Calculated properties

EAM (force field) run on Fe7Pt [No. 229] finished: lowest q = 0 optical phonon frequency ν_opt (minus sign if imaginary) = 102.6 1/cm
SevenNet-0+D3(BJ) (machine-learned potential) run on In3Ga3SSe5 [No. 8] finished: lowest q = 0 optical phonon frequency ν_opt (minus sign if imaginary) = 34.64 1/cm
DFT-r2SCAN run on MgBi4O8 [No. 2] finished: lowest q = 0 optical phonon frequency ν_opt (minus sign if imaginary) = 48.47 1/cm
SevenNet-l3i5+D3(BJ) (machine-learned potential) run on Rb2NaNbO4 [No. 121] finished: lowest q = 0 optical phonon frequency ν_opt (minus sign if imaginary) = 62.19 1/cm
DFT-PBEsol run on CaMgPH [No. 166], biaxial ε∥ = -1%, (11-20) plane finished: lowest q = 0 optical phonon frequency ν_opt (minus sign if imaginary) = 128.1 1/cm
DFT-r2SCAN run on MgCu4Sn [F-43m], +2% biaxial strain in the (001) plane, other dimensions held finished: lowest q = 0 optical phonon frequency ν_opt (minus sign if imaginary) = 73.74 1/cm
DFT-r2SCAN run on baddeleyite-type NbNO [No. 14], under biaxial strain of +1.5% in the (010) plane, other dimensions fixed finished: lowest q = 0 optical phonon frequency ν_opt (minus sign if imaginary) = 153.0 1/cm, ε∞ (isotropic average) = 9.320, long-wavelength refractive index n∞ averaged over polarisation directions = 3.053
DFT-PBEsol run on AlZn3 [No. 166], biaxial ε∥ = +1.5%, (0001) plane finished: lowest q = 0 optical phonon frequency ν_opt (minus sign if imaginary) = 96.39 1/cm